isolated neutral O–Kr atom pair, different orbitals for different spins, lowest state found / scalar-relativistic r²SCAN / net number of unpaired electrons at 0.15 Å: 2 / net number of unpaired electrons at 0.2 Å: 2 / net number of unpaired electrons at 0.3 Å: 0.00 / net number of unpaired electrons at 0.35 Å: 0.00 / net number of unpaired electrons at 0.45 Å: 2 / net number of unpaired electrons at 0.5 Å: 2
the gas-phase dissociative ionization e⁻ + ZnCl2(OMe2) → ZnCl(OMe2)⁺ + Cl + 2 e⁻ / B2GP-PLYP-D3(BJ)//ωB97X-D3(BJ) (remark: not checked against measurements) / minimum energy thermochemically required for the reaction at 0 K: 10.84 eV
SiH2SiH2 adsorbed on Si-terminated CoSi2(111) / r²SCAN+rVV10//rev-vdW-DF2 (remark: the same calculation in rev-vdW-DF2 missed its lab check; a bond is so stretched that an adsorbate may be little more than its pieces; some starts fell apart, so it may be short-lived) / formation energy relative to SiH4(g) and H2(g): -1.84 eV
isolated neutral Cr–Nb atom pair, lowest electronic state identified / scalar-relativistic r²SCAN / highest occupied molecular orbital energy at a separation of 0.25 Å: -4.75 eV / highest occupied molecular orbital energy at a separation of 0.3 Å: -5.65 eV / highest occupied molecular orbital energy at a separation of 0.35 Å: -5.65 eV / highest occupied molecular orbital energy at a separation of 0.4 Å: -5.23 eV / highest occupied molecular orbital energy at a separation of 0.45 Å: -4.63 eV / highest occupied molecular orbital energy at a separation of 0.5 Å: -3.50 eV
H/Rh(111) with 5.4 H atoms nm⁻² adsorbed on the originally clean surface, surface unit cell of 0.75 nm² / rev-vdW-DF2//r²SCAN+rVV10 (remark: its electronic state is in doubt; r2SCAN+rVV10 missed its lab check on level shifts; r2SCAN+rVV10's magnetism here may be an artefact) / work function: 5.50 eV / change in work function from the unmodified surface: 0.05 eV
tetragonal SrTiO3 (space group I4/mcm), Ti monovacancy, charge -3, spin 1/2, about C1 symmetry, nucleus: O with 2 Ti at 1.90 to 2.06 Å and 3 Sr at 2.68 to 2.83 Å, 5.12 Å from the atom with the most spin / DFT-HSE06 (remark: this charge is never the stable one; some of the distortion may be the host's own) / oxygen-17 hyperfine interaction tensor eigenvalue closest to zero: -0.08 MHz / principal component of A(¹⁷O) with the second-largest magnitude: -0.11 MHz / ¹⁷O HFC principal value Aii (greatest in magnitude): -9.17 MHz / A_iso^core(¹⁷O): 2.57 MHz
VSi2 (space group P6222), freestanding (0001) thin film (t = 0.42 nm), 2-atomic-layer film with current flowing along [10-10] at 300 K / DFT-r2SCAN (remark: not checked against measurements; magnetic here, unlike the bulk, perhaps spuriously) / ballistic conductance divided by width (Gb/W): 1.04 G₀/nm / area-normalized ballistic conductance: 0.191 ×10¹⁵ S/m² / conductance per unit cross section relative to bulk in the ballistic limit: 0.475 / electrical conductivity normalized to the bulk value for the same constant relaxation time: 0.843 / fraction of the ballistic conductance carried by the more conductive spin channel: 50 %
H-covered GaP(001)-2×2, neutral Al atom on Ga's site, one H adsorbed on each dimer, 1.18 nm² slab cell / ωB97M-V//r²SCAN+rVV10 (remark: r2SCAN+rVV10 missed its lab check) / segregation energy from the tenth atomic layer to the second atomic layer (negative if favourable): 0.03 eV / segregation energy from the tenth atomic layer to the fourth atomic layer (negative if favourable): -0.02 eV / segregation energy from the tenth atomic layer to the sixth atomic layer (negative if favourable): 0.00 eV / segregation energy from the tenth atomic layer to the eighth atomic layer (negative if favourable): 0.00 eV
ordered Hf0.5Zr0.5O2 (space group Pc), complex of a C substitutional on O and an Al substitutional on Zr, ordered phase of the alloy, minimum-energy defect configuration at each q / DFT-r2SCAN (remark: not checked against measurements) / Ω_rel at q = 0: 3.9 Å^3
clean NiAl(110), surface Al atom (bonded to 6 Ni and 3 Al, and to F of the adsorbate; 0.2 Å above the adsorbate-free surface's top heavy atom) beside reacted ClF3 (split into Cl (on Al and Ni) and 3 × F (on Al)), adsorbate coverage of 1.08 per nm² / PBEsol ΔSCF on r²SCAN+rVV10 geometries (remark: its lab check passed, but had no case like this; its calibration, in a metal, may not carry over; other products may be lower) / aluminum 2p3/2 electron binding energy below the Fermi level after calibration against a single experimental peak: 72.64 eV
Zn-Hf co-doped wurtzite AlN with 16.7% Zn and 16.7% Hf on the cation sites, fully relaxed, single Al32Zn8Hf8N48 SQS / r²SCAN+rVV10 / mean Z*⊥(N), perpendicular to c: -2.66 e / mean Z*∥(N), parallel to c: -2.85 e
the reaction CH2C(C)NH2* → CHC(C)NH2* + H* on Co(0001) / RPBE//rev-vdW-DF2 / ETS − EIS, with the adsorbed reactant as initial state: 0.58 eV
gas-phase dissociation ZnCl(hmds)⁺ → Zn(hmds)⁺ + Cl, hmds: bis(trimethylsilyl)amido / ωB97M-V//ωB97X-D3(BJ) (remark: not checked against measurements) / E_diss at 0 K: 3.64 eV
crystalline ZnF2 (space group P42/mnm), etch reaction ZnF2(s) + 2 HI(g) → ZnI2(g) + 2 HF(g) / RPBE//r²SCAN+rVV10 (remark: only r2SCAN+rVV10 has a lab check's verdict) / overall reaction energy per atom removed: -0.47 eV
near-interface dangling-bond defect on a Si atom bonded to three other Si atoms, in HfO2/SiO2 on (001) silicon, 0.6 Å into the Si from interface 4, the lower (001) face of Si against SiO2, total charge 0, reaction: Si• + HF → Si-F + H / RPBE + transition-state theory with a kT/h prefactor (remark: one path at one site in one model; the released atom ends up bonded, not free; not checked against measurements) / log10(k_rev/s⁻¹) with zero-point energy correction at 125 °C: -0.3 / log10(k_rev/s⁻¹) with zero-point energy correction at 400 °C: 5.4
amorphous In-Ga-Zn oxide (In:Ga:Zn = 10:1:1), O atom (neighbours In at 2.06 Å (which has 5 O), In at 2.09 Å (6 O), In at 2.10 Å (5 O)), defect-free, quenched sample 1 / LAK ΔSCF on r²SCAN geometries (remark: not checked against measurements; a learned potential made the glass) / O 1s core-level binding energy shift relative to the O average in the defect-free film: 0.02 eV
the gas-phase reaction SiH3OH → SiH2OH + H / a collision-limit estimate on CCSD(T)//PBE0-D3(BJ) with Lindemann falloff (remark: not checked against measurements) / log10(k_max / s⁻¹) at 300 °C in 100 Pa N2, with k_max an upper bound on the rate constant: -19.6
gaseous WCl5(NCO), name: pentachloro(isocyanato)tungsten / ωB97X-D3(BJ) / centre-to-ligand W–Cl distance: 2.279 angstrom / d(W–N): 1.923 angstrom / smallest Cl–W–Cl bond angle: 90 deg / maximum Cl-W-Cl angle: 180 deg / smallest angle between W–Cl and W–N bonds at the same W atom: 90 deg / largest Cl–W–N bond angle: 180 deg
SiHF3* -> SiHF2* + F* on PtSi(011) with Si termination, in the b < a < c setting / harmonic transition-state theory on rev-vdW-DF2 (remark: this method missed its lab check on barriers) / log10(kf/s⁻¹) at 200 °C: 3.4 / log10(kf/s⁻¹) at 300 °C: 4.8 / log10(kf/s⁻¹) at 400 °C: 5.8 / log10(k_rev/s⁻¹) at 300 °C, per site at unit coverages: -3.0 / log10 of the reactive uptake coefficient per gas-surface collision at T = 300 °C: -8.7
bond cleavage in TaF4* yielding TaF3* + F* on ε-TaN(10-11) terminated by N atoms / optB88-vdW//rev-vdW-DF2 (remark: this method puts whole depositions too far uphill) / reaction energy relative to isolated adsorbed species, without coadsorbate interactions: -0.56 eV
Ru(0001), with a quarter layer of O in hcp hollows (2×2), surface Ru atom (bonded to 9 Ru, and to N of the adsorbate; 1.1 Å below the adsorbate-free surface's top heavy atom) beside intact adsorbed imidazole, coverage 0.99 per nm² / r²SCAN+rVV10 / shortest Ru–Ru bond length: 2.61 angstrom / d_max(Ru–Ru): 2.72 angstrom / Ru–N bond length to the adsorbate: 2.17 angstrom
ZrTiAs (space group I4/mmm), geometry optimized at the r²SCAN level / PBEsol + Boltzmann transport with a constant mean free path (remark: the same calculation in r2SCAN missed its lab check; so anisotropic that a polycrystal's value can lie far from the mean) / Hall carrier concentration nH at 295 K (from the magnitude of the mean RH): 1.30 ×10²² cm⁻³ / 295 K Hall mobility per nm of MFP: 2.79 cm2/V·s
amorphous In-Ga-Zn oxide (In:Ga:Zn = 1:2:1), O atom (bonded to 3 In; to 4 In without the defect; 3.28 Å from the defect) at an O vacancy holding one H (charge -1; as H on metal; the missing O was bonded to 3 In and 1 Ga; nearest metals Ga at 2.3 Å, In at 2.3 Å, In at 2.4 Å, In at 2.5 Å and Zn at 3.1 Å) / DFT-r2SCAN (remark: not checked against measurements; a learned potential made the glass; it may ionize in a larger cell; metals trap two of the electrons, and in HSE06 such forms are almost never as stable as charge +1; includes a lasting rearrangement of the glass; without the cell's charged background, about 0.2 eV higher per unit of positive charge; with the core hole its sign may differ) / initial-state O 1s core-level binding energy shift relative to the O average in the defect-free film: -0.25 eV / initial-state oxygen 1s core-electron binding energy minus that of the same atom without the defect: -0.15 eV
the gas-phase reaction Mo(NtBu)2(StBu)2 + NH3 → Mo(NtBu)2(NH2)(StBu) + tBuSH / r²SCAN-D4//PBE0-D3(BJ) (remark: not checked against measurements) / enthalpy change of the reaction at 298 K: 53.0 kJ/mol